DFT results

| Compound | Space group | Case | Functional | Remark | Result |
|---|---|---|---|---|---|
| La$_{2}$Ir$_{7}$ | R-3m | r2SCAN-relaxed structure | PBEsol + Boltzmann transport with a constant mean free path | not checked against measurements | transverse orbital magnetoresistance Δρ/ρ (averaged over three axes, with field times mean free path at 100 T nm) 5.3 %; transverse orbital magnetoresistance Δρ/ρ (averaged over three axes, with field times mean free path at 1000 T nm) 99 %; longitudinal orbital magnetoresistance Δρ/ρ (averaged over three axes, with field times mean free path at 100 T nm) 2.7 %; longitudinal orbital magnetoresistance Δρ/ρ (averaged over three axes, with field times mean free path at 1000 T nm) 34 % |
| an extra Ru atom in hydrogenated amorphous carbon (a-C:H) with 36% H | - | charge +1, mean over cells' lowest sites | DFT (r2SCAN) | the glass is a bond-switching model | Bader charge of Ru 0.69 e; net spin moment 1 μB |
| w-AlN | - | C interstitial, charge -2, atom: N with 1 C at 1.54 Å and 3 Al at 1.76 to 1.90 Å, 1.5 Å from the defect | r²SCAN ΔSCF | such values missed their lab check | core-level N 1s binding-energy shift (relative to the perfect crystal) -2.25 eV; initial-state part of the N 1s shift (relative to the perfect crystal) -2.19 eV; final-state (screening) part of the N 1s shift (relative to the perfect crystal) -0.06 eV |
| reaction C2H2* → 2 CH* on Si-terminated C49-TiSi2(021) (axes a < c < b) | - | - | r²SCAN+rVV10//rev-vdW-DF2 | the same calculation in rev-vdW-DF2 missed its lab check | activation barrier from the adsorbed reactant 0.70 eV; energy of the transition state relative to the gas-phase reactant -1.92 eV |
| dissociative ionization of gaseous InH$_{2}$ into InH + H⁺ + 2 e⁻ by electron impact | - | - | B2GP-PLYP-D3(BJ)//ωB97X-D3(BJ) | not checked against measurements | thermochemical threshold energy at 0 K 14.88 eV |
| Al(111) + 8.2 F nm⁻² (terrace) | - | etch step *AlF + *F → AlF2(g) (the Al is an adatom, and takes F from the terrace), simulation cell with a 1.10 nm² cross-section parallel to the surface | rev-vdW-DF2//r²SCAN+rVV10 | not checked against measurements; other bonds change too; the open-shell product is less sure | desorption energy of the gaseous product 2.67 eV; desorption energy of the gaseous product (from its lowest adsorbed form found) 1.74 eV |
| gaseous GaF | - | name: gallium monofluoride | ωB97M-V//ωB97X-D3(BJ) | - | change in the cation's energy on relaxing from the neutral's geometry -0.08 eV |
| clean Cu(111) | - | reaction C6H4N3* + H2 → benzotriazole + H* at a full inhibitor layer of benzotriazole (bound by benzotriazole → C6H4N3* + ½ H2; 4.7 per nm²), supercell area 1.48 nm², p$_{gas}$ = 10 Pa | transition-state theory on r²SCAN+rVV10 | this method missed its lab check on layers' densities and losses; other bonds change too | Arrhenius activation energy of desorption of the gaseous product (250 °C) 1.35 eV; log10 of the prefactor of desorption of the gaseous product in s⁻¹ (250 °C) 18.2; log10 of the rate constant of desorption of the gaseous product in s⁻¹ (250 °C) 5.3 |